{"formula": "Ti2FeB2", "sg": "Cmmm, No. 65", "xc": "r²SCAN", "mean spins by Hirshfeld partitioning (Fe) [μB]": 1.38}
{"formula": "K3Cu2MnCl9", "sg": "P-3m1", "xc": "r²SCAN", "Curie temperature (Tc) [K]": 353, "magnetic transition temperature from mean-field theory (MFT) [K]": 452, "paramagnetic Curie temperature θ_p [K]": 452, "spin-wave stiffness [meV Å²]": 774, "exchange stiffness [pJ/m]": 2.7}
{"formula": "MnZrSe4", "sg": "C2/m, No. 12", "xc": "r²SCAN with spin–orbit coupling", "m_orb(Zr) for M ∥ b [μB]": 0.005, "orbital contribution to the Mn magnetic moment with spins oriented along [1 0 −0.28] [μB]": 0.036, "orbital contribution to the Zr magnetic moment with spins oriented along [1 0 −0.28] [μB]": 0.003}
{"formula": "MnInBr3", "sg": "Pnma, No. 62", "xc": "r²SCAN with spin–orbit coupling", "m_orb(Mn) for M ∥ b [μB]": 0.013, "manganese orbital moment m_orb for S ∥ a [μB]": 0.014}
{"formula": "Ti2Fe3Sn", "sg": "P6_3/mmc, No. 194", "xc": "r²SCAN with spin–orbit coupling", "orbital contribution to the Ti magnetic moment with spins oriented along the c axis [μB]": -0.025, "orbital contribution to the Fe magnetic moment with spins oriented along the c axis [μB]": 0.050, "orbital contribution to the Sn magnetic moment with spins oriented along the c axis [μB]": 0.005, "titanium orbital moment m_orb for S ∥ a [μB]": -0.035, "iron orbital moment m_orb for S ∥ a [μB]": 0.058}
{"formula": "RbLi2Ga2(BO3)3", "sg": "P2/c, No. 13", "case": "temperature: 300 K", "xc": "r²SCAN", "κ_lat (a axis) [W/(m·K)]": 2.2, "LTC along the b-axis [W/(m·K)]": 2.5, "c-axis lattice thermal conductivity [W/(m·K)]": 1.9}
{"formula": "LaMg2Ni9", "sg": "R-3m, No. 166", "xc": "r²SCAN with spin–orbit coupling", "lanthanum orbital moment m_orb for S ∥ a [μB]": -0.005}
{"formula": "MgV2O4", "sg": "Pbcm", "xc": "r²SCAN", "average vanadium spin moment with its induced spin polarisation included [μB]": 1.84}
{"formula": "Sr2CoIr", "sg": "R3m", "xc": "r²SCAN with spin–orbit coupling", "orbital contribution to the Ir magnetic moment with spins oriented along the c axis [μB]": 0.011, "iridium orbital moment m_orb for S ∥ a [μB]": 0.106}
{"formula": "Ba3InTi2O9", "sg": "P-3m1, No. 164", "xc": "r²SCAN", "spin-wave stiffness [meV Å²]": 718, "exchange stiffness [pJ/m]": 1.4}
{"formula": "Pt5TlSi", "sg": "P4/mmm", "xc": "r²SCAN", "CIE b*": 1}
{"formula": "calcium indate", "sg": "Fd-3m, No. 227", "case": "native oxygen interstitial, growth conditions most conducive to defect formation", "xc": "r²SCAN with HSE06 band edges", "defect formation energy ΔH_D,q (q = +2, E_F = E_V) [eV]": 0.93}
{"formula": "NbAu2 on β-Ga2O3(-201)", "xc": "r²SCAN with HSE06 band edges", "remark": "this method failed its lab check", "n-SBH [eV]": 0.49, "p-SBH [eV]": 3.70}
{"formula": "lanthanum copper oxysulfide", "sg": "P4/nmm, No. 129", "xc": "r²SCAN with spin–orbit coupling", "intrinsic carrier concentration at 900 K [cm^-3]": 1e+15}
{"formula": "hexagonal MoS2(0001) grown on rhombohedral BiAlO3(11-20)", "xc": "r²SCAN+rVV10 with HSE06 band edges", "valence-band offset (MoS2 minus BiAlO3) [eV]": 0.57, "conduction-band offset (MoS2 minus BiAlO3) [eV]": -1.54}
{"formula": "W2Co3Si Laves phase", "xc": "r²SCAN", "shear modulus [GPa]": 181, "E-modulus [GPa]": 455}